1. NaCaLuH6 (P-6), at 2.5 GPa: DFT (PBEsol) calculated lowest direct bandgap 3.490 eV
2. CaPtP (P6_3/mmc, hexagonal): DFT (PBEsol) heat of formation -1.15 eV/atom
3. CaCuAl (P-6m2, hexagonal): DFT (PBEsol) (remark: without LO-TO splitting) ω_max(Γ) 281 cm^-1
4. Ba2SrLa3Ca6 (I4mm): HISS V/N 47.9 A^3/atom
5. ordered BeHg2Se2.5Te0.5 (P3m1, trigonal): r2SCAN meta-GGA theoretical density 7.117 g/cm3, nearest-neighbor distance averaged over all atoms 2.480 Å, a-axis length 4.134 Å, c lattice constant 21.16 Å, average distance from the Be site to its 4 nearest neighbors 2.425 Å
6. LiVPd2 (P4/mmm, tetragonal): PET-OMAD-S (machine-learned potential) heat of formation -0.31 eV/atom
7. ordered In0.5Ga0.5Se (R3m, rhombohedral), on the lattice of InAlSe2: TASK density of states within about 0.2 eV of the Fermi energy 0.083 states/eV per atom
8. AcInSe2 (R-3m, rhombohedral): DFT (PBEsol) (remark: doubtful) static dielectric constant κ 24.1